First-principles data

Task: estimate the r²SCAN+U result for F10Mn3Rb4 in I4/mmm, no. 139.
Answer: electron band mass 0.52 mₑ